{"compound": "Y2TaNbSi2", "space_group": "P-4m2", "method": "r2SCAN", "lattice parameter along the a axis [Å]": 4.012, "unit-cell parameter c [Å]": 7.737, "mass density [g/cm^3]": 6.771, "mean distance to the closest neighbouring atom [Å]": 2.806}